First-principles data

reaction Al(CH3)3* → Al(CH3)2* + CH3* on Al/Ni-terminated NiAl(110) precovered with 1.2 iPr-amd per nm², 1.64 nm² cell, iPr-amd: N,N'-diisopropylacetamidinate by RPBE//rev-vdW-DF2 (remark: the saddle has no imaginary mode on a rigid slab) -> reverse reaction barrier with respect to separately adsorbed products 1.01 eV
hydroxylated m-HfO2(-111) with 2.3 terminal OH, 2.3 bridging OH and 2.3 H2O per nm², C atom (in C6H18N3Sn; bonded to 3 H and N; one of 6 alike) of the adsorbed product of the step O-H* + Sn(NMe2)4 → O-Sn(NMe2)3* + HNMe2, at a coverage of 0.76/nm² by PBEsol ΔSCF on r2SCAN+rVV10 geometries (remark: its lab check passed, but had no case like this; the product may have lower forms) -> EB(C 1s) (adsorbate-free surface E_vac = 0, calibrated to one experimental line) 289.80 eV
gas-phase protolysis Ir(MeCp)(chd) + HBr → Ir(chd)Br + MeCpH, MeCpH: 1-methylcyclopentadiene, chd: 1,3-cyclohexadiene by PW6B95-D3(BJ)//ωB97X-D3(BJ) (remark: the same calculation in ωB97M-V missed its lab check on activation energies) -> H(TS) − H(separated reactants) at 298 K on the singlet (S = 0) surface 86.2 kJ/mol
one-monolayer-thick SnS nanosheet adopting the SnS structure type, at +2% biaxial strain, in a form that is relaxed from a start with the two planes slid opposite ways, and the metals close together between the chalcogens, on the polar form's lattice by r2SCAN (remark: not checked against measurements) -> energy referenced to the polar state 263.92 meV per 4-atom cell
ZrO2(-111) (monoclinic, clean surface), O atom (bonded to C and Si) of intact adsorbed Si(OEt)4, at a coverage of 0.75/nm² by r2SCAN ΔSCF on r2SCAN+rVV10 geometries (remark: not checked against measurements) -> O 1s binding energy shift vs. O bound to C and Si in gaseous Si(OEt)4 -0.41 eV, initial-state part of the O 1s shift (relative to O bonded to C and Si in gaseous Si(OEt)4) 0.64 eV, final-state (screening) part of the O 1s shift (relative to O bonded to C and Si in gaseous Si(OEt)4) -1.05 eV
polar orthorhombic (Pca21) HfO2 with Ag on 6.25% of the cation sites and compensating vacancies on 4.69% of the O sites, stress-free, one quasi-random Hf30Ag2O61 cell by HSE06 (remark: not checked against measurements; uncertain, as one strain is very soft) -> VRH bulk modulus 195 GPa, shear modulus (Voigt–Reuss–Hill average) 84 GPa
the reaction SiH4* → SiH3* + H* on Si-terminated tetragonal MoSi2(112) precovered with 9.7 CO per nm², 1.24 nm² cell by rev-vdW-DF2 (remark: this method missed its lab check on clean surfaces' barriers; the layer has a lower arrangement that the search missed; the surface itself rearranges; may include a further rebuilding of the surface; it binds differently on the clean surface; the top lies below the separated reactants or products) -> change in transition-state energy from the clean surface, with both energies relative to the gas 0.42 eV
perovskite (CaTiO3)_8 containing 1 Ca-site Bi and 1 Ti-site Sc, SG P1, 1 SQS cell, unstressed, pc axes a ≤ b ≤ c by PBEsol (remark: not checked against measurements; the perovskite cell's tilts and polarity may come from its cation order) -> average M–X–M angle between connected octahedra 152.5 degrees, maximum lattice angle deviation from 90° 1.3 degrees
C on N's site with added H near the interface of Al2O3 on GaN(0001), d = 1.5 Å into GaN, interface 1: Ga-polar GaN(0001)/Al2O3 by r2SCAN (remark: one site in one model; its depth differs with its charge; not checked against measurements) -> ΔE(passivation) with H2 molecules as the source or sink of atoms, for εF at midgap in GaN (negative values exothermic) -0.58 eV
gas-phase dissociative electron attachment e⁻ + MoCl2(NCMe) → MoCl(NCMe)⁻ (rearranged) + Cl, NCMe: acetonitrile by CCSD(T)//ωB97X-D3(BJ) (remark: not checked against measurements; some of this molecule's thresholds have a large triples correction) -> thermochemical reaction threshold ΔE(0 K) 2.62 eV
F-Ge(110) surface with each top Ge atom singly terminated, etch step (*Ge)(*GeF)GeF2 + HCl(g) → (*Ge)GeClF2 + *GeHF (HCl breaking the Ge-Ge chain bond; once the site has reacted with 1 F2), lateral cell size: 1.36 nm² by r2SCAN+rVV10 -> zero-point contribution to the activation barrier measured from the adsorbed reactant -0.07 eV, ΔZPE (separated reactants → TS) -0.02 eV, zero-point contribution to the adsorption energy of the reactant 0.05 eV, zero-point energy correction to the reaction energy relative to the separated reactants 0.07 eV
amorphous Ni50Ta50 with one Ni atom replaced by Au, averaged over the different sites by PBEsol on r2SCAN geometries (remark: the same calculation in r2SCAN missed its lab check; a learned potential made the glass; only 2 sites gave a value; sites were chosen for an easy hop of the host's atom) -> difference in vacancy-mediated diffusion activation energy from Ni self-diffusion, taken as barrier difference less vacancy binding energy -0.19 eV
O vacancy near the interface of amorphous SiO2 on monolayer MoS2, 7.3 Å from interface 2 in a-SiO2, coordinated by 2 Si by r2SCAN+rVV10 (remark: one site in one model; not converged with the cell's size; the same calculation in HSE06 missed its lab check) -> effective correlation energy U (negative for negative-U behavior), charge state +1 -2.31 eV
scission of surface-bound CoH(PF3)4 into surface-bound CoH(PF3)3 and PF3 on Co(0001) by r2SCAN+rVV10//rev-vdW-DF2 (remark: the same calculation in rev-vdW-DF2 missed its lab check; it probably has a faster way to split; the saddle is mainly another motion than the bond's breaking) -> energy barrier for the surface reaction from the adsorbed initial state 0.53 eV, TS energy vs. gas-phase reactant -0.23 eV
gaseous SiFBrI, name: bromofluoroiodosilyl radical by binary-encounter-Bethe (BEB) theory on G0W0 levels//ωB97X-D3(BJ) (remark: not checked against measurements) -> total ionization cross section at an incident electron energy of 70 eV 13.2 Å², total ionization cross section at an incident electron energy of 100 eV 12.5 Å², total ionization cross section at an incident electron energy of 200 eV 9.48 Å², total ionization cross section at an incident electron energy of 500 eV 5.40 Å², total ionization cross section at an incident electron energy of 1000 eV 3.24 Å²
Ta2AlC [No. 194], vacancy-mediated Cd diffusion, occupying the Al lattice site, associated with a missing Al atom by optB86b-vdW on r2SCAN geometries (remark: not checked against measurements) -> impurity–vacancy binding energy (positive if attractive) -0.03 eV
Pca2_1 Hf0.5Zr0.5O2(111) ferroelectric capacitor with Pt(111) electrodes under short-circuit boundary conditions, 6 cation planes thick, ordered alloy, fcc Pt strained to fit the film, abrupt single-domain model, polarization counted from cubic fluorite, with 1 O added for each outermost cation at its top interface, polarized away from the top interface, at the interface that the polarization points away from by r2SCAN+rVV10 (remark: not checked against measurements; an electrode reconstructed) -> film–electrode spacing, measured from the outermost cations to the first electrode plane 3.60 Å, out-of-plane buckling of the electrode's atomic layer adjacent to the film 1.94 Å, total Bader charge in the interface-side half of the electrode slab 7.17 e/nm², average net charge on the film's outermost oxygen atoms from Bader analysis -1.02 e, Δz_max of the film's O beyond its outermost cations 2.92 Å
amorphous SiOCN with 11% H (modelled as Si40O40N18C10H14), reaction Si-C + H2S → Si-SH + H-C of one molecule with one Si-C bond, at one 1.86 Å bond picked as typical, with the attacked Si bonded to 2 O, 1 N and 1 C, and the leaving C to 2 H and 2 Si at angles of 109°, 110° and 112° to the bond by rev-vdW-DF2 on r2SCAN+rVV10 geometries (remark: the same calculation in r2SCAN+rVV10 missed its lab check on reaction energies; the glass is a bond-switching model) -> energy change on reaction, starting from the free gas and the gas-free glass (negative when favoured) 0.14 eV
aqueous cleavage of the Si-Si bond of SiH-Si at a corner of a ten-atom silicon cage capped with H, as on a (111) face (a cluster model of silicon), by HF2⁻ with NH4⁺, 3 more waters included explicitly, 1 mol dm⁻³ etchant with its components already associated, proceeds associatively by ωB97M-V/C-PCM//B3LYP-D4 (remark: this method missed its lab check) -> Gibbs free energy of association of the separated reactants into the reactant complex at 25 °C 36.7 kJ/mol, ΔG_TS1 vs. isolated reactants (Si–F bond making plus 2 H transfers, T = 25 °C) 82.9 kJ/mol, free-energy difference at 25 °C (first intermediate, an adduct, minus separated reactants) 75.9 kJ/mol, Gibbs free energy of the second intermediate (bond cleaved, new group on the central atom) relative to the separated reactants at 25 °C 113.2 kJ/mol, ΔG(TS3, 2 H transfers) vs. separated reactants at 25 °C 126.8 kJ/mol, product-complex free energy at 25 °C, referenced to the free reactants -32.7 kJ/mol
Zn2SnO4 [No. 91], K_Sn defect, under the most favourable growth conditions for the dopant, Δμ_K = -2.36 eV and Δμ_Sn = -3.41 eV relative to the elemental phases by r2SCAN with HSE06 band edges (remark: not converged with the cell's size; an unsure finite-size correction; not checked against measurements) -> formation energy in the -3 charge state with the Fermi level at the valence band maximum 11.98 eV
wurtzite GaN [P63mc, no. 186], Ga-site Tc, charge +1, spin 1/2, about Cs symmetry, nucleus: Tc with 4 N at 1.92 to 2.01 Å, part of the defect and with the most spin by PBEsol on HSE06 geometries -> integrated spin magnetization in the atom's Voronoi volume 0.713 electrons
Br-adsorbed Al(100) (θ = 12.6 Br/nm², initially adsorbate-free surface), in-plane supercell area: 1.27 nm2 by r2SCAN+rVV10 (remark: a rebuilt layer, which a real surface needn't reach) -> number of cleaved back bonds in the supercell 40
conversion of adsorbed Rh(acac)(CO)2 into Rh(CH3C(O)CHC(CH2)O)(CO)2* and H* on Rh(111) pre-covered with 11.4 Al atoms nm⁻², 1.57 nm² cell, acac: acetylacetonate by optB88-vdW//rev-vdW-DF2 (remark: the same calculation in rev-vdW-DF2 missed its lab check on clean surfaces' barriers; the surface itself rearranges; a bond is so stretched that an adsorbate may be little more than its pieces; it may split as it lands; the layer has a lower arrangement that the search missed; the search may have missed a lower arrangement of the layer; further bonds break past the saddle) -> energy barrier for the surface reaction from the adsorbed initial state 1.30 eV
TiB2 [P6/mmm], dissolved Ca, rich limits set by the pure elements or spontaneous vacancies, ignoring other compounds by r2SCAN (remark: this method missed its lab check; may not be converged with the cell's size; this route is in doubt) -> equilibrium activation energy Q for diffusion via Ti vacancies in the Ti-rich limit, measured from its lowest-energy site 11.31 eV, activation energy for Ti-vacancy-mediated diffusion at equilibrium under B-rich conditions, referenced to the most stable site 7.94 eV